Al3CuP2Se2 [No. 115] (+2% biaxial strain parallel to (001)) was studied in M06-SX, where its calculated energy band gap equals 2.1 eV.

Within rMGGAC, In2SSe2 [No. 166] (remark: doubtful) is found to have a reciprocal of the direction-averaged inverse hole effective mass of 0.406 m0.

CsRb2Ir3S6 [Cm] (-2% biaxial strain in the (001) plane) was studied in PET-MAD-S 1.6+D3(BJ) (machine-learned potential) (remark: without LO-TO splitting), where its maximum zone-center phonon frequency (no LO-TO splitting) equals 355 cm^-1.

Within optB88-vdW, Mg2C3 [Pnnm] is found to have a volume of 13 A^3/atom.

Within DFT (PBEsol), AgGaO8Se2 [No. 12] is found to have a Θ_D (elastic) of 312.5 K.

Within DFT (r2SCAN), ordered PbSnSeS0.5Te0.5 [No. 8] (+1% biaxial strain parallel to (001)) (remark: doubtful: the cells may differ in a second way, such as a distortion that only some of them made, so their differences needn't come from the stated change) is found to have a minimum optical phonon frequency ω_min at the Γ point (imaginary modes negative) of -49.16 cm^-1.

Within DFT (r2SCAN), AsCa2MgP [No. 36] is found to have a heat of formation of -1.3 eV per atom.

Within DFT (r2SCAN), Ga2RhZn3 [No. 71] is found to have a minimum optical phonon frequency ω_min at the Γ point (imaginary modes negative) of 42.61 cm^-1.